First-principles data

With HSE06 ΔSCF on r2SCAN+rVV10 geometries, we obtain for a surface Y atom (bonded to 5 O, and to S of the adsorbate; 1.5 Å below the adsorbate-free surface's top heavy atom) beside reacted EtSH (split into C2H5S (on Y) and H (on O)) on hydroxylated bixbyite Y2O3(111), with 3.1 bridging OH per nm² (coverage 0.52 per nm²) (remark: its lab check passed, but had no case like this; other products may be lower; less sure for a transition metal in a compound) a core-level Y 3d5/2 binding-energy shift (relative to the substrate's own line) of 0.32 eV. Calculations on the reaction Si2Cl6 → SiCl3* + SiCl3* (dissociative adsorption; SiCl3 = trichlorosilyl) on MgO(100) clean surface (1.41 nm² cell) with r2SCAN+rVV10 (remark: that state lies past the path's highest saddle) yield a zero-point correction to the adsorption energy before reaction of 0.02 eV.